Formula & Symmetry & Method & Interband ε$_2$ at 3 eV & Interband ε$_2$ at 5 eV \\
\hline
HfZr3Al8 & R3m & r2SCAN meta-GGA & 19 & 11 \\